Simulation summary

trigonal SrGeV$_2$O$_8$ (P$\bar{3}$), neutral Ge-on-vanadium antisite, 36 atoms per supercell, pure elements as reference; HSE06 hybrid DFT (remark: doubtful: it includes the strain energy of another functional's geometry); formation energy E$_f$: 5.39 eV